Simulation summary

free-standing HfO2 slab (parent phase: polar orthorhombic Pca21, orientation: (011), cation layers: 8), polar axis c, at -1.5% biaxial strain, with 1 × (OH⁻ added on the positive face and H⁺ added on the negative face) per 36 Å² cell by LDA on r2SCAN+rVV10 geometries (remark: not checked against measurements; rough, as the bare film leaves this phase) → ΔE_rxn per pair of charges added to the faces (clean-slab reference, H2O consumed, exothermic if negative) -1.276 eV
free-standing Hf0.5Zr0.5O2 slab (parent phase: polar orthorhombic Pca21, orientation: (011), cation layers: 8), polar axis c, Hf and Zr in alternate planes, with 1 × (O replaced by N on the positive face and H⁺ added on the negative face) per 37 Å² cell by r2SCAN+rVV10 (remark: not checked against measurements; rough, as the bare film leaves this phase) → E(modified film + released H2O) − E(bare film + consumed NH3), per pair of charges added to the faces 2.074 eV
free-standing ZrO2 slab (parent phase: polar orthorhombic Pca21, orientation: (001), cation layers: 4), polar axis c, with 2 H2O taken up on each face per 27 Å² cell, faces named by its polarization as cut by r2SCAN on r2SCAN+rVV10 geometries (remark: the same calculation in r2SCAN+rVV10 missed its lab check; the film left that phase as it relaxed, and what it became depends on the search; rough, as the bare film leaves this phase) → binding energy per adsorbed H2O relative to the pristine film (negative for favorable binding) -1.379 eV